formula  space group  method  remark  heat of formation [eV/atom]
Pt-Cu compound Pt$_{4}$Cu  I4/mmm, No. 139  r2SCAN+SOC  -  -0.1
lithium magnesium platinum phosphide (LiMgPtP)  F$\bar{4}$3m, No. 216  DFT-HSE06  -  -0.7
Y-Cu-Ga compound YCuGa$_{5}$  P4/mmm, No. 123  DFT (LDA)  doubtful: it includes the strain energy of another functional's geometry  -0.4
Mg-Ni-Ga compound MgNi$_{2}$Ga  P4/mmm, No. 123  DFT-PBEsol  -  -0.3
cesium rubidium cadmium phosphide (CsRbCd$_{2}$P$_{2}$)  P4mm, No. 99  r2SCAN+rVV10  doubtful: it includes the strain energy of another functional's geometry  -0.5
RbKH$_{2}$Cl$_{4}$  I422, No. 97  RPA@r2SCAN  -  -1.4
C15 ZrCr$_{2}$  Fd$\bar{3}$m, No. 227  MACE-MPA-0 (machine-learned potential)  -  0.0
cesium magnesium arsenide (CsMg$_{4}$As$_{3}$)  P4/mmm, No. 123  TPSS  doubtful: it includes the strain energy of another functional's geometry  -0.7
gold arsenide (AuAs)  I4/mmm, No. 139  optB88-vdW  -  0.1
Pb$_{3}$Ge$_{4}$S$_{3}$Se$_{4}$  R3m, No. 160  BLYP  -  -0.5
Al2SSeTe  Cm  DFT-r2SCAN  -  -0.9
tungsten molybdenum tin carbide (W$_{2}$MoSnC$_{4}$)  P3m1, No. 156  DFT-r2SCAN  -  0.5